DFT results

hexagonal lanthanum oxysulfide (P-3m1); r2SCAN; field gradient Vzz (La) -0.081 ×10²¹ V/m²; field gradient's asymmetry (La) 0.00; quadrupole coupling size (La) 0.405 MHz; highest NQR line (La) 0.087 MHz; field gradient Vzz (O) -1.05 ×10²¹ V/m²; field gradient's asymmetry (O) 0.00
Sr6ZnIn (I4/mmm); r2SCAN; field gradient Vzz (Zn) -1.52 ×10²¹ V/m²; field gradient's asymmetry (Zn) 0.00; quadrupole coupling size (Zn) 4.49 MHz; highest NQR line (Zn) 1.35 MHz; field gradient Vzz (In) 2.04 ×10²¹ V/m²; field gradient's asymmetry (In) 0.00
Ca2MgSnCl8 (P2/m); r2SCAN+rVV10; field gradient Vzz (Ca) -0.61 ×10²¹ V/m²; field gradient's asymmetry (Ca) 0.75; quadrupole coupling size (Ca) 0.599 MHz; highest NQR line (Ca) 0.121 MHz; field gradient Vzz (Mg) 0.44 ×10²¹ V/m²; field gradient's asymmetry (Mg) 0.46
Sr2Au3AlSn4 (P-4m2); r2SCAN; field gradient Vzz (Sr) 2.78 ×10²¹ V/m²; field gradient's asymmetry (Sr) 0.13; quadrupole coupling size (Sr) 20.5 MHz; highest NQR line (Sr) 3.41 MHz; field gradient Vzz (Al) -1.99 ×10²¹ V/m²; field gradient's asymmetry (Al) 0.00
Sr2HfCl8 (C2/m); r2SCAN+rVV10; field gradient Vzz (Sr) -3.84 ×10²¹ V/m²; field gradient's asymmetry (Sr) 0.61; quadrupole coupling size (Sr) 28.3 MHz; highest NQR line (Sr) 4.57 MHz; field gradient Vzz (Hf) -15.0 ×10²¹ V/m²; field gradient's asymmetry (Hf) 0.18
Ca2CrWO6 (P-1); r2SCAN+U; field gradient Vzz (Ca) -2.89 ×10²¹ V/m²; field gradient's asymmetry (Ca) 0.50; quadrupole coupling size (Ca) 2.85 MHz; highest NQR line (Ca) 0.595 MHz; field gradient Vzz (Cr) 1.56 ×10²¹ V/m²; field gradient's asymmetry (Cr) 0.23
C26H42Cl4N4O (P1); r2SCAN+rVV10; field gradient Vzz (O) -13.9 ×10²¹ V/m²; field gradient's asymmetry (O) 0.82; quadrupole coupling size (O) 8.58 MHz; highest NQR line (O) 2.34 MHz
SrNbV2O8 (P-3m1); r2SCAN+U; field gradient Vzz (Sr) -9.59 ×10²¹ V/m²; field gradient's asymmetry (Sr) 0.00; quadrupole coupling size (Sr) 70.8 MHz; highest NQR line (Sr) 11.8 MHz; field gradient Vzz (Nb) -2.09 ×10²¹ V/m²; field gradient's asymmetry (Nb) 0.00
Hf2Co3Ni4 (Fmmm); r2SCAN; field gradient Vzz (Hf) 8.40 ×10²¹ V/m²; field gradient's asymmetry (Hf) 0.47; quadrupole coupling size (Hf) 684 MHz; highest NQR line (Hf) 143 MHz; field gradient Vzz (Ni) 2.40 ×10²¹ V/m²; field gradient's asymmetry (Ni) 0.52
HfGa3 (Pm-3m); r2SCAN; field gradient Vzz (Hf) 0.00 ×10²¹ V/m²; field gradient Vzz (Ga) 7.85 ×10²¹ V/m²; field gradient's asymmetry (Ga) 0.00; quadrupole coupling size (Ga) 32.5 MHz; highest NQR line (Ga) 16.2 MHz
CaNiRuAs2 (I-4m2); r2SCAN; field gradient Vzz (As) -3.25 ×10²¹ V/m²; field gradient's asymmetry (As) 0.35; quadrupole coupling size (As) 24.4 MHz; highest NQR line (As) 12.5 MHz
tavorite-type basic ferric sulfate; r2SCAN+U; field gradient Vzz (S) 1.00 ×10²¹ V/m²; field gradient's asymmetry (S) 0.98; quadrupole coupling size (S) 1.67 MHz; highest NQR line (S) 0.961 MHz
Li3AgPu2Se6 (C2/m); r2SCAN; field gradient Vzz (Ag) 1.11 ×10²¹ V/m²; field gradient's asymmetry (Ag) 0.40
Lu3HgN (Pm-3m); r2SCAN; field gradient Vzz (Lu) -30.6 ×10²¹ V/m²; field gradient's asymmetry (Lu) 0.00; quadrupole coupling size (Lu) 2583 MHz; highest NQR line (Lu) 554 MHz; field gradient Vzz (Hg) 0.00 ×10²¹ V/m²; field gradient Vzz (N) 0.00 ×10²¹ V/m²
C10H10ClN3O2S (P-1); r2SCAN+rVV10; field gradient Vzz (S) -22.7 ×10²¹ V/m²; field gradient's asymmetry (S) 0.83; quadrupole coupling size (S) 38.0 MHz; highest NQR line (S) 21.1 MHz; field gradient Vzz (Cl) 34.5 ×10²¹ V/m²; field gradient's asymmetry (Cl) 0.03
Ti12Zn3Sn (Pmmm); r2SCAN; field gradient Vzz (Sn) 1.64 ×10²¹ V/m²; field gradient's asymmetry (Sn) 0.27
Pb2YbSbO6 (C2/m); r2SCAN; field gradient Vzz (Pb) -5.23 ×10²¹ V/m²; field gradient's asymmetry (Pb) 0.55; field gradient Vzz (Sb) -4.00 ×10²¹ V/m²; field gradient's asymmetry (Sb) 0.22; quadrupole coupling size (Sb) 52.5 MHz; highest NQR line (Sb) 15.6 MHz
BaNiH6 (R-3m); r2SCAN; field gradient Vzz (Ba) 4.23 ×10²¹ V/m²; field gradient's asymmetry (Ba) 0.00; quadrupole coupling size (Ba) 24.1 MHz; highest NQR line (Ba) 12.1 MHz; field gradient Vzz (Ni) -1.74 ×10²¹ V/m²; field gradient's asymmetry (Ni) 0.00
ordered Cs1.5RbNa0.5As (P3m1); r2SCAN+rVV10; field gradient Vzz (Na) -1.35 ×10²¹ V/m²; field gradient's asymmetry (Na) 0.00; quadrupole coupling size (Na) 3.39 MHz; highest NQR line (Na) 1.69 MHz
LaCo2In5 (Immm); r2SCAN; field gradient Vzz (La) 10.5 ×10²¹ V/m²; field gradient's asymmetry (La) 0.03; quadrupole coupling size (La) 52.4 MHz; highest NQR line (La) 11.2 MHz; field gradient Vzz (Co) -0.53 ×10²¹ V/m²; field gradient's asymmetry (Co) 0.57
Nb3S (I-42m); r2SCAN; field gradient Vzz (S) -1.03 ×10²¹ V/m²; field gradient's asymmetry (S) 0.85; quadrupole coupling size (S) 1.73 MHz; highest NQR line (S) 0.961 MHz
NiTi2Te4 (C2/m); r2SCAN; field gradient Vzz (Ni) -2.87 ×10²¹ V/m²; field gradient's asymmetry (Ni) 0.34; quadrupole coupling size (Ni) 11.2 MHz; highest NQR line (Ni) 5.73 MHz; field gradient Vzz (Ti) -1.58 ×10²¹ V/m²; field gradient's asymmetry (Ti) 0.57
BaZnH4 (I4_1/amd); r2SCAN; field gradient Vzz (Ba) -0.66 ×10²¹ V/m²; field gradient's asymmetry (Ba) 0.00; quadrupole coupling size (Ba) 3.79 MHz; highest NQR line (Ba) 1.90 MHz; field gradient Vzz (Zn) 1.87 ×10²¹ V/m²; field gradient's asymmetry (Zn) 0.00
Cs2CaPuBr6 (Fm-3m); r2SCAN+U; field gradient Vzz (Cs) -0.02 ×10²¹ V/m²; field gradient's asymmetry (Cs) 0.00; quadrupole coupling size (Cs) 0.0016 MHz; highest NQR line (Cs) 0.0004 MHz; field gradient Vzz (Ca) -0.046 ×10²¹ V/m²; field gradient's asymmetry (Ca) 0.00